Compound  Symmetry  System  Theory  Typical nearest-neighbour Ir–Ir separation [Å]  Typical separation of Ir from its nearest Cu neighbour [Å]  Typical nearest-neighbour Cu–Cu separation [Å]
cubic copper  Fm3̄m  randomly distributed substitutional Ir on Cu sites, c = 12.0/100 per lattice site  PBEsol  2.59  2.54  2.51